Computed values

Calculations on the CdAgTi2(001) surface (P4mm) (slab: large) with r2SCAN yield a r²SCAN adsorption energy of F of -0.86 eV.

Calculations on the (001) surface of Fe6CoAl (P4/mmm) with r2SCAN yield a r²SCAN adsorption energy of F of -1.86 eV.

With r2SCAN, we obtain for the Sn5InFe5MnSc(001) surface (Cmmm) (slab: large) a r²SCAN adsorption energy of F of -0.98 eV.

Calculations on the beta-zirconium monosilicide(111) surface (Cmcm) with r2SCAN yield a r²SCAN adsorption energy of F of -1.70 eV.

Calculations on the Zr25Te48(001) surface (P2/m) with r2SCAN yield a r²SCAN adsorption energy of F of -2.54 eV.

With r2SCAN, we obtain for the (001) surface of Ni3Sn4 (C2/m) a r²SCAN adsorption energy of F of -0.60 eV.

Calculations on the Zr3ScC4(100) surface (Pm-3m) (slab: large) with r2SCAN yield a r²SCAN adsorption energy of F of -0.55 eV.

Calculations on the Pt2Ni2H(0001) surface (R-3m) (slab: large) with r2SCAN yield a r²SCAN adsorption energy of F of 1.02 eV.

Calculations on the Au2Fe3(001) surface (I4/mmm) (slab: large) with r2SCAN yield a r²SCAN adsorption energy of F of 0.38 eV.

With r2SCAN, we obtain for the GaFe(0001) surface (P6/mmm) a r²SCAN adsorption energy of F of -1.15 eV.

Calculations on the Cu4Li3O8(20-1) surface (P-1) (slab: large) with r2SCAN yield a r²SCAN adsorption energy of F of 2.02 eV.

With r2SCAN, we obtain for the (011) surface of NbSi2 (Fddd) (slab: large) a r²SCAN adsorption energy of F of -1.89 eV.

With r2SCAN, we obtain for the MoSi2-type AlAu2(110) surface (I4/mmm) (slab: large) a r²SCAN adsorption energy of F of -1.23 eV.

With r2SCAN, we obtain for InZr (Cmcm) (slab: large) a r²SCAN adsorption energy of F of -1.36 eV.

With r2SCAN, we obtain for the NiFeP(210) surface (Pnma) a r²SCAN adsorption energy of F of -0.29 eV.

With r2SCAN, we obtain for the AuPtTi2BN(0001) surface (P-3m1) a r²SCAN adsorption energy of F of 0.73 eV.

With r2SCAN, we obtain for the Al8Ir5(111) surface (Pm-3m) (slab: large) a r²SCAN adsorption energy of F of -1.61 eV.

With r2SCAN, we obtain for Ni2AlP (P21/c) (remark: −1.63 eV and −1.82 eV on other faces) a r²SCAN adsorption energy of F of -2.23 eV.

With r2SCAN, we obtain for Al8Zn5 (I4/m) (slab: large) a r²SCAN adsorption energy of F of -1.53 eV.

Calculations on the (10-10) surface of NiCuSb2 (P-3m1) (slab: large) with r2SCAN yield a r²SCAN adsorption energy of F of 0.05 eV.

With r2SCAN, we obtain for the Zr7NiTe14(10-10) surface (P-3) (slab: large) a r²SCAN adsorption energy of F of -1.55 eV.

With r2SCAN, we obtain for the tricobalt boride(001) surface (I-4) (slab: large) a r²SCAN adsorption energy of F of -0.93 eV.

With r2SCAN, we obtain for the zirconium diantimonide(110) surface (I4/mcm) (slab: large) a r²SCAN adsorption energy of F of -1.43 eV.

With r2SCAN, we obtain for the (110) surface of θ-CuAl2 (I4/mcm) (slab: large) a r²SCAN adsorption energy of F of -1.94 eV.

Calculations on the (100) surface of Cu5Sb4Te5 (Imm2) (slab: large) with r2SCAN yield a r²SCAN adsorption energy of F of 0.32 eV.

With r2SCAN, we obtain for the CuPd3(001) surface (P2/m) (slab: large) a r²SCAN adsorption energy of F of 0.51 eV.

Calculations on the Hf7Pt2N6(10-10) surface (P6_3/mmc) with r2SCAN yield a r²SCAN adsorption energy of F of -2.86 eV.

Calculations on the PtFe2(103) surface (I4/mmm) (slab: large) with r2SCAN yield a r²SCAN adsorption energy of F of -1.27 eV.

Calculations on Mg6ScZr5N12 (P2/m) with r2SCAN yield a r²SCAN adsorption energy of F of -0.17 eV.

With r2SCAN, we obtain for the (10-14) surface of CaZrP2 (R-3m) (slab: large) a r²SCAN adsorption energy of F of -0.84 eV.

With r2SCAN, we obtain for the Pt2W2C(0001) surface (R-3m) (slab: large) a r²SCAN adsorption energy of F of 0.07 eV.

With r2SCAN, we obtain for the AlPdO4(100) surface (I4_1md) (slab: large) a r²SCAN adsorption energy of F of 1.05 eV.